Calculated properties

* CuNi2O4 in Fd-3m: r2SCAN+U net magnetic moment μ 0.14 Bohr magnetons per atom
* orthorhombic TaMoO₄ in #65: r2SCAN+U net magnetic moment μ 0.00 Bohr magnetons per atom
* ZnNiPtO4 in Imma: r2SCAN+U net magnetic moment μ 0.00 Bohr magnetons per atom
* rhombohedral LiPtF₆ in #148: r2SCAN net magnetic moment μ 0.12 Bohr magnetons per atom